1. LaAg(SeO4)2 (space group P-1), (001) surface, ending in O over O and O, from the bulk band edges: HSE06 E_vac − E_VBM 8.28 eV